Simulation summary

HISS predicts that a sheet of PdSnSe4 (C2/m) (1 layer) has a calculated band gap of 1.41 eV.
HSEsol gives the (11-20) surface of Ti2Ru3Sb2 (R3m) (4.4 Å film) a calculated smallest direct gap of 0.671 eV.